formula & space group & case & functional & result \\
\hline
RbAsF6 & R-3 & - & GLLB-SC & calculated band gap 8.98 eV \\
W4S5Se3 & Cm & Cm order with 40% unlike pairs & GFN1-xTB (tight binding) & relative energy vs. the Cm ordering with 35% heteroatomic pairs 1.468 meV/atom \\
TiAgAl$_{2}$ & P4/mmm, tetragonal & - & SevenNet-0 (machine-learned potential) & bulk modulus B$_{0}$ 88 GPa \\
Sc$_{2}$InGaN$_{4}$ & P2$_{1}$/m, monoclinic & - & PET-OMat-S (machine-learned potential) & volume per atom 11.5 Å³ per atom \\
Cd$_{2}$SSe & P3m1, trigonal & - & MACE-MPA-0 (machine-learned potential) & volume per atom 28.2 Å³ per atom \\
PdPtGeSi & Pm, monoclinic & -3.6% [001] uniaxial strain & r2SCAN+rVV10 & density of states within about 0.4 eV of the Fermi energy 0.257 states/eV per atom \\
La$_{3}$AgGeS$_{7}$ & P6$_{3}$, hexagonal & biaxially strained by +2% in the (0001) plane & DFT (r2SCAN) & strain along the (0001) plane normal -1.594 % \\
Al$_{3}$N$_{2}$As & P3m1, trigonal & - & SevenNet-0 (machine-learned potential) & bulk modulus B$_{0}$ 121 GPa \\
SrPbSn$_{2}$O$_{6}$ & I$\bar{4}$2m, tetragonal & +1% [001] uniaxial strain & MACE-MPA-0 (machine-learned potential) & E$_{strain}$ 0.794 meV/atom; uniaxial stress σ (positive in tension) 1.822 GPa \\
TiPt$_{2}$S$_{3}$Se$_{3}$ & P3m1, trigonal & - & rev-vdW-DF2 & density ρ 7.126 g/cm³; avg. NN distance r$_{NN}$ 2.473 Å; unit-cell parameter a 3.595 Å; unit-cell parameter c 16.05 Å; average Ti-site bond length (6 nearest neighbors) 2.572 Å \\
MnNiSe2 & R3m & - & rev-vdW-DF2 & density ρ 5.739 g/cm³; avg. NN distance r$_{NN}$ 2.361 Å; unit-cell parameter a 3.814 Å; unit-cell parameter c 18.71 Å; average Se-site bond length (4 nearest neighbors) 2.392 Å \\
Sc$_{2}$InGaO$_{6}$ & R3, rhombohedral & -3% [0001] uniaxial strain & SevenNet-0 (machine-learned potential) & volume per atom 11.6 Å³ per atom \\